Calculated properties

Compound  Space group  System  Theory  Remark  Result  expt.
B2 MnRh  -  +0.8% isotropic strain within the (110) plane  HSE  without LO-TO splitting  highest optical phonon frequency at Γ 218 1/cm  -
RbCrF6  R-3  -3.6% biaxial strain in the (0001) plane  r²SCAN+SOC  -  largest atomic spin magnetic moment 1.023 μ_B; magnitude of the largest atomic orbital magnetic moment 0.004 μ_B  -
monoclinic Ge2Pt2STe  P21  -  GGA-PBEsol  doubtful  total (electronic + ionic) dielectric constant 32.7  -
ZrTaSi  I4/mmm  -  r²SCAN  -  cell length a 3.843 Å; lattice parameter c 14.74 Å; density 9.158 g/cc; avg. NN distance rNN 2.751 Å; average distance between Zr and its 5 nearest neighbours 2.800 Å  -
hexagonal CaO  P63/mmc  +0.75% isotropic strain within the (0001) plane  HSE  -  calculated Eg (direct) 5.069 eV  unstrained CaO (phase not stated): smallest direct gap = 6.88 eV (2 K, at X)
monoclinic S2Se2SnZn2  C2  -  SG4  -  directional harmonic mean hole mass ⟨1/mh*⟩⁻¹ 0.315 m0; Zn2SnSe4–Zn2SnS4 mixing energy (I-42m endmembers as reference) 3.571 meV atom⁻¹  -
trigonal F2O6P2Zr  P-3m1  +3% isotropic strain within the (0001) plane  SevenNet-0+D3(BJ) (machine-learned potential)  without LO-TO splitting  highest optical phonon frequency at Γ 1054 1/cm  -
Pd5Au  P4/mmm  -  HSE  doubtful: it relaxed to a cell whose proportions differ from the given one's by over 8%  formation energy -0.04 eV/atom  -
HfNbMo2C4  Cmmm  -  PET-MAD-S 1.6 (machine-learned potential)  -  lowest q = 0 optical phonon frequency ν_opt (minus sign if imaginary) -129.0 1/cm  -
tetragonal Au3Sc2Y  P4/mmm  -  PET-OMat-S (machine-learned potential)  -  shear modulus (VRH average) 25.53 GPa; Young's modulus (Voigt–Reuss–Hill average) 70.26 GPa; c11 110.6 GPa; c12 85.47 GPa; c13 83.72 GPa; c33 122.9 GPa  -
cubic Cd3Se4Zn  P-43m  -  HSE  -  atomic volume 27.4 Å^3/atom  -
trigonal BaBiO6Sb  P312  -  GGA-PBEsol  -  lowest q = 0 optical phonon frequency ν_opt (minus sign if imaginary) 87.42 1/cm; direction-averaged optical dielectric constant 4.000; n∞ (orientational average) 2.000; Δn (ne − no) -0.262  -